Calculated properties

Crystal & Symmetry & Theory & Result \\
\hline
rhombohedral Sb$_2$Se$_3$ & - & r2SCAN+rVV10, an upper bound & stabilisation energy of the polar phase relative to the non-polar reference 0.0 meV/atom; polarization switching barrier 0.0 meV/atom \\
ZrRb$_2$Te$_2$Se & Cmc2$_1$ & r2SCAN & stabilisation energy of the polar phase relative to the non-polar reference 9.1 meV/atom; polarization switching barrier 9.1 meV/atom \\
wurtzite MnO & - & r2SCAN+U & stabilisation energy of the polar phase relative to the non-polar reference 14.5 meV/atom; polarization switching barrier 30.2 meV/atom \\
BiClF$_2$ & R3m & vdW-DF-cx & stabilisation energy of the polar phase relative to the non-polar reference 22.2 meV/atom; polarization switching barrier 35.9 meV/atom \\
MnCdLi$_2$F$_6$ & R3 & r2SCAN+U & stabilisation energy of the polar phase relative to the non-polar reference 12.3 meV/atom; polarization switching barrier 36.8 meV/atom \\
WOCl4 & I4 & r2SCAN+D4 & stabilisation energy of the polar phase relative to the non-polar reference 19.2 meV/atom; polarization switching barrier 19.2 meV/atom \\
DySbOS$_2$ & Pmn2$_1$ & r2SCAN, an upper bound & stabilisation energy of the polar phase relative to the non-polar reference 8.2 meV/atom \\
K2Ag2SnTe4 & Fmm2 & r2SCAN+rVV10 & stabilisation energy of the polar phase relative to the non-polar reference 38.7 meV/atom; polarization switching barrier 38.7 meV/atom \\
CuI$_3$ & Cm & r2SCAN+rVV10 & stabilisation energy of the polar phase relative to the non-polar reference 25.1 meV/atom; polarization switching barrier 25.1 meV/atom \\
Sb$_2$As$_2$Se$_5$I$_2$ & C2 & r2SCAN+rVV10, an upper bound & stabilisation energy of the polar phase relative to the non-polar reference 36.4 meV/atom; polarization switching barrier 36.4 meV/atom \\
ordered NaMgBr$_{1.5}$Cl$_{1.5}$ & R3 & r2SCAN, an upper bound & stabilisation energy of the polar phase relative to the non-polar reference 21.0 meV/atom; polarization switching barrier 21.0 meV/atom \\
AcCsGeTe$_4$ & P2$_1$ & r2SCAN & stabilisation energy of the polar phase relative to the non-polar reference 8.4 meV/atom \\